Simulation summary

Formula & Space group & Functional & Result \\
\hline
BaSrHf2O6 & P4/mmm & DFT-PBEsol & theoretical minimum direct band gap 3.807 eV \\
Mg3Si2GeSb6 & P31m & DFT-PBEsol & cell volume per atom 30.8 Å^3/atom \\